{"formula": "indium phosphide", "sg": "F4̄3m, no. 216", "case": "arsenic on the phosphorus sublattice at the In-core 90° Shockley partial dislocation, Burgers vector 1/6⟨112⟩, line along ⟨110⟩, glide plane (111), core structure: glide set, with the double-period reconstruction, one defect per 16.7 Å of line", "xc": "r2SCAN meta-GGA", "distance from As to its nearest atom (at the core, charge 0) [Å]": 2.66, "Löwdin charge of As (at the core, charge 0) [e]": -0.26, "distance of its best site from the core's centre (charge 0) [Å]": 4.2, "excess Voronoi volume of its best site in the clean core (charge 0) [%]": 7.4}
{"formula": "SiC", "sg": "F-43m", "case": "As on Si's site at the antiphase boundary on (110), after sliding sideways from the ideal structure, charge +1", "xc": "r2SCAN meta-GGA", "distance from As to its nearest atom (on the site nearest the fault plane) [Å]": 1.916, "distance from As to its nearest atom (far from the fault) [Å]": 1.929}